{"compound": "Si0.5Ge0.5(100), with OH on each dimer's Si and H on its Ge, on alternate sides of the row", "system": "recoil ejection of Si(OH) from the surface, kick along the outward normal to the group Si(OH) as a whole, which has 3 Si-Ge bonds to the surface and whose Si lies 2.10 Å below the highest atom, 1.22 nm² cell at 0 K, one trajectory after a recoil of 7.605 eV", "method": "r2SCAN molecular dynamics", "normal component of the Si(OH) kinetic energy after 10.3 fs [eV]": 6.44, "normal component of the Si(OH) kinetic energy after 19.3 fs [eV]": 4.68, "normal component of the Si(OH) kinetic energy after 32.8 fs [eV]": 2.91, "normal component of the Si(OH) kinetic energy after 47.8 fs [eV]": 2.25, "normal component of the Si(OH) kinetic energy after 64.3 fs [eV]": 1.79, "normal component of the Si(OH) kinetic energy after 83.8 fs [eV]": 1.32}